Computed values

SCAN predicts that rock-salt YBi (Fm-3m) has an average volume per atom of 31 Å^3/atom. LDA predicts that Cd4SSe2Te (P3m1) has a lowest optical-branch frequency at the BZ center (negative for an imaginary mode) of 20.62 cm⁻¹. PET-OMat-S (machine-learned potential) predicts that Zn3SSeTe (P3m1) has a GH of 25.77 GPa, an aggregate Young's modulus Y (VRH) of 66.51 GPa, an elastic constant C11 of 88.14 GPa, an elastic constant C12 of 37.68 GPa, an elastic constant C13 of 30.19 GPa and an elastic constant C33 of 103.9 GPa. AM05 gives SiO2 (C2/c) (+0.8% biaxial strain in the (010) plane) (remark: doubtful) a hole effective mass (harmonic mean over directions) of 2.012 mₑ.